Compound	Symmetry	Theory	Result
beta-AgIO3	-	r²SCAN+rVV10	elastic constant C11 54.0 GPa; elastic constant C12 24.3 GPa; elastic constant C13 34.6 GPa; elastic constant C22 67.9 GPa; elastic constant C23 47.9 GPa; elastic constant C33 80.0 GPa
Ag4Al7	Cm	DFT (r2SCAN)	absorption cross section per unit volume of a small sphere in water from 400 to 700 nm 8.3 μm²/μm³; absorption cross section per unit volume of a small sphere in water from 700 to 1350 nm 1.7 μm²/μm³
tetragonal PrCo2P2	I4/mmm	DFT (r2SCAN)	optical dielectric constant (real part, 633 nm) 1.5; imaginary permittivity ε″ at 633 nm 11
monoclinic CaLa5Se6	C2/m	r²SCAN+rVV10	absorption cross section per unit volume of a small sphere in water from 400 to 700 nm 25 μm²/μm³; absorption cross section per unit volume of a small sphere in water from 700 to 1350 nm 27 μm²/μm³
tetragonal Ra3Y2O5Cl2	I4/mmm	DFT (r2SCAN)	average QTAIM atomic volume of Ra 28.4 Å³; average QTAIM atomic volume of Y 12.6 Å³; average QTAIM atomic volume of O 16.2 Å³; average QTAIM atomic volume of Cl 31.8 Å³
tetragonal ScZn11	I41/amd	DFT (r2SCAN)	ε″ (interband, 0.5 eV) 77; ε″ (interband, 0.75 eV) 54; ε″ (interband, 1 eV) 42; ε″ (interband, 1.25 eV) 41; ε″ (interband, 1.5 eV) 39; ε″ (interband, 2 eV) 46
pentlandite-type Co9Se8	-	DFT (r2SCAN)	elastic constant C11 114 GPa; elastic constant C12 21.2 GPa; elastic constant C44 47.9 GPa
orthorhombic ZrIrPtCu	Pmmm	DFT (r2SCAN)	N_4d(E_F) of Zr in states/(eV·Zr atom) 0.26; N_5d(E_F) of Ir in states/(eV·Ir atom) 0.13; N_5d(E_F) of Pt in states/(eV·Pt atom) 0.084; N_3d(E_F) of Cu in states/(eV·Cu atom) 0.10
orthorhombic AuCrSnS3	Cmcm	DFT (r2SCAN)	conduction-band effective mass 1.00 m_e
tetragonal Zr2Pt9Sb	P4/mmm	DFT (r2SCAN)	bare conduction-electron plasma energy E_p 2.17 eV; unscreened plasma energy (minimum over polarisation directions) 1.35 eV; lowest plasmon energy 12.89 eV; solar absorptance of an opaque sample 43 %; luminous transmittance of a 10 nm thick film 13 %; hyperbolic window width 0.00 eV
tetragonal SrAgSi3	I4mm	DFT (r2SCAN)	d_NN(Si–Si) 2.51 angstrom; NN Ag–Si separation 2.56 angstrom; NN Sr–Si separation 3.32 angstrom
orthorhombic AlPSe4	I222	r²SCAN+rVV10	electron effective mass along [001] 0.55 m_e; m_e* along b 0.76 m_e; electron m* (∥ a) 1.1 m_e